Calculated properties

1. dimolybdenum carbide (space group No. 162), (101̄0)-oriented surface, top layer Mo₂C, then Mo₂C: r2SCAN vacuum work function 4.31 eV; vs measured: Mo2C (phase not stated): work function 4.74 eV
2. orthorhombic Ti₃Sn, (010)-oriented surface, top layer Sn, then Ti: r2SCAN Ti magnetic moment (topmost sites, within atomic spheres) 1.30 μ_B